{"compound": "an O vacancy with added 2 H near the interface of amorphous HfO2 on amorphous InGaZnO4", "system": "6.3 Å into the amorphous InGaZnO4 from interface 1", "method": "DFT-HSE06", "remark": "one site in one model; the passivant doesn't stay bonded at the defect", "net spin moment of the cell at charge +4 [μB]": 0.00}
{"compound": "Ga vacancy plus added H near the amorphous SiO2/amorphous InGaZnO4 interface", "system": "d_int = 2.6 Å (in a-InGaZnO4, from interface #1)", "method": "DFT-HSE06", "remark": "one site in one model", "net spin moment of the cell at charge +2 [μB]": 0.00, "shortest bond length of the H atom, to O, charge state +2 [Å]": 0.970, "Q(H) from IAO analysis, charge state +2 [e]": 0.39}
{"compound": "an O vacancy with added N near the interface of amorphous Al2O3 on amorphous In3GaZn2O8", "system": "6.7 Å into the amorphous In3GaZn2O8 from interface 2", "method": "DFT-HSE06", "remark": "one site in one model", "net spin moment of the cell at charge -1 [μB]": 0.00, "shortest bond length of the N atom, to In, charge state -1 [Å]": 2.086, "Q(N) from IAO analysis, charge state -1 [e]": -0.94}
{"compound": "Cl substituting for Se in free-standing monolayer InSe", "method": "DFT-HSE06", "remark": "such sites, shapes and spins missed their lab check", "total spin magnetisation (q = +1) [μB]": 0.0, "Cl–In bond length to the nearest neighbor (q = +1) [Å]": 2.73, "Bader charge of Cl for the defect in charge state +1 [e]": -0.67, "total spin magnetisation (q = -1) [μB]": 0.0, "Cl–In bond length to the nearest neighbor (q = -1) [Å]": 2.45, "Bader charge of Cl for the defect in charge state -1 [e]": -0.67}